| compound | space group | system | functional | remark | result |
|---|---|---|---|---|---|
| KCuZrS3 | Cmcm | p-type transport | HSE06 with spin–orbit coupling | - | thermoelectric power (TEP) at 300 K with doping of 1e+18 per cubic centimetre 512 μV K⁻¹; thermoelectric power (TEP) at 300 K with doping of 1e+19 per cubic centimetre 316 μV K⁻¹; thermoelectric power (TEP) at 300 K with doping of 1e+20 per cubic centimetre 133 μV K⁻¹; thermoelectric power (TEP) at 300 K with doping of 1e+21 per cubic centimetre 37 μV K⁻¹ |
| alpha-Zn3(PO4)2 | - | mobile electrons | r2SCAN with spin–orbit coupling | - | thermoelectric power (TEP) at 300 K with doping of 1e+18 per cubic centimetre -392 μV K⁻¹; thermoelectric power (TEP) at 300 K with doping of 1e+19 per cubic centimetre -202 μV K⁻¹; thermoelectric power (TEP) at 300 K with doping of 1e+20 per cubic centimetre -64 μV K⁻¹ |
| GeSi2As3 | C2/m | mobile electrons | r2SCAN with spin–orbit coupling | The undoped crystal's own electrons and holes change the coefficient by 10 μV/K or more up to 10¹⁸ per cm³ at 900 K, and the second set's often at heavier doping and lower temperature too. Those values hang on the gap, and on giving electrons and holes the same relaxation time. r2SCAN usually makes a gap too narrow. HSE06 gives these bands a gap of 1.24 eV | thermoelectric power (TEP) at 300 K with doping of 1e+18 per cubic centimetre -487 μV K⁻¹; thermoelectric power (TEP) at 300 K with doping of 1e+19 per cubic centimetre -292 μV K⁻¹; thermoelectric power (TEP) at 300 K with doping of 1e+20 per cubic centimetre -120 μV K⁻¹; thermoelectric power (TEP) at 300 K with doping of 1e+21 per cubic centimetre -32 μV K⁻¹ |
| LiHoGe | P-62m | mobile electrons | r2SCAN with spin–orbit coupling | The undoped crystal's own electrons and holes change the coefficient by 10 μV/K or more up to 10²⁰ per cm³ at 300 K, up to 10²⁰ at 600 K and up to 10²⁰ at 900 K, and the second set's often at heavier doping and lower temperature too. Those values hang on the overlap, and on giving electrons and holes the same relaxation time. r2SCAN can close a real gap. In the DFT code and without spin-orbit coupling, HSE06 gives these bands no gap | thermoelectric power (TEP) at 300 K with doping of 1e+18 per cubic centimetre -38 μV K⁻¹; thermoelectric power (TEP) at 300 K with doping of 1e+19 per cubic centimetre -41 μV K⁻¹; thermoelectric power (TEP) at 300 K with doping of 1e+20 per cubic centimetre -46 μV K⁻¹; thermoelectric power (TEP) at 300 K with doping of 1e+21 per cubic centimetre -13 μV K⁻¹ |
| larnite (Ca2SiO4) | - | p-type transport | HSE06 with spin–orbit coupling | The holes are so heavy that they may hop rather than move in bands, which the calculation assumes | thermoelectric power (TEP) at 300 K with doping of 1e+18 per cubic centimetre 771 μV K⁻¹; thermoelectric power (TEP) at 300 K with doping of 1e+19 per cubic centimetre 573 μV K⁻¹; thermoelectric power (TEP) at 300 K with doping of 1e+20 per cubic centimetre 375 μV K⁻¹; thermoelectric power (TEP) at 300 K with doping of 1e+21 per cubic centimetre 184 μV K⁻¹ |
| tetragonal Lu2Ge2O7 | - | mobile electrons | HSE06 with spin–orbit coupling | - | thermoelectric power (TEP) at 300 K with doping of 1e+18 per cubic centimetre -378 μV K⁻¹; thermoelectric power (TEP) at 300 K with doping of 1e+19 per cubic centimetre -190 μV K⁻¹; thermoelectric power (TEP) at 300 K with doping of 1e+20 per cubic centimetre -57 μV K⁻¹ |
| Sr2BiV3O11 | P-1 | mobile electrons | r2SCAN with spin–orbit coupling | The electrons are so heavy that they may hop rather than move in bands, which the calculation assumes | thermoelectric power (TEP) at 300 K with doping of 1e+18 per cubic centimetre -724 μV K⁻¹; thermoelectric power (TEP) at 300 K with doping of 1e+19 per cubic centimetre -526 μV K⁻¹; thermoelectric power (TEP) at 300 K with doping of 1e+20 per cubic centimetre -328 μV K⁻¹; thermoelectric power (TEP) at 300 K with doping of 1e+21 per cubic centimetre -132 μV K⁻¹ |
| Ba4ZrO6 | R-3c | p-type transport | r2SCAN with spin–orbit coupling | - | thermoelectric power (TEP) at 300 K with doping of 1e+18 per cubic centimetre 552 μV K⁻¹; thermoelectric power (TEP) at 300 K with doping of 1e+19 per cubic centimetre 356 μV K⁻¹; thermoelectric power (TEP) at 300 K with doping of 1e+20 per cubic centimetre 178 μV K⁻¹; thermoelectric power (TEP) at 300 K with doping of 1e+21 per cubic centimetre 73 μV K⁻¹ |